Y4ZrN5 [Immm] / r2SCAN (remark: 100% if the elements aren't told apart) / Wulff area ratio A_{hkl}/A_total for the dominant form: 66 %
As4 S3 Sc8 [C2/m] / r2SCAN (remark: 100% if the elements aren't told apart) / Wulff area ratio A_{hkl}/A_total for the dominant form: 34 %
Al1 Mo1 Zr1 [Amm2] / r2SCAN (remark: 38% if the elements aren't told apart) / Wulff area ratio A_{hkl}/A_total for the dominant form: 25 %
Mn5Co6Ga [Cmmm] / r2SCAN (remark: 26% if the elements aren't told apart) / Wulff area ratio A_{hkl}/A_total for the dominant form: 18 %